At the PBEsol on HSE06 geometries level, a defect pair of Ta replacing Hf and Al replacing Zr in ordered Hf$_{0.5}$Zr$_{0.5}$O$_2$ [Pc, no. 7] (polar orthorhombic phase, Hf and Zr in alternate (001) planes, charge -1, spin 1/2, about C1 symmetry, nucleus: Ta with 7 O at 2.01 to 2.29 Å, part of the defect and with the most spin) (remark: transition-metal guests' couplings missed their lab check; the orbital term is left out, and may be large; the isotropic part lacks core polarization) shows an axial ¹⁸¹Ta hyperfine coupling b (A∥ = a + 2b) of -62.8 MHz.